Computed values

Co2Cu2TeO6 in C2/m / r²SCAN / theoretical electronic band gap: 0.00 eV